Compound & Space group & System & Method & Result \\
\hline
Li2NiCuO4 & I-4m2 & - & PBEsol & density of states within about 0.2 eV of the Fermi energy 0.333 states/eV per atom \\
SiSn & Cm & +1% biaxial strain in the (010) plane & PBE & density of states within about 0.2 eV of the Fermi energy 0.062 states/eV per atom; E(ε) − E(0) 2.006 meV atom⁻¹; average in-plane stress (σ_xx + σ_yy)/2 (tensile > 0) 1.087 GPa \\